Ba2S4Ti [I4/mmm]; r²SCAN+rVV10; effective mass of electrons 0.24 m₀
YCo2 [P6/mmm]; r²SCAN; resistivity–mean free path product along the worst axis 111 ×10⁻¹⁶ Ω m²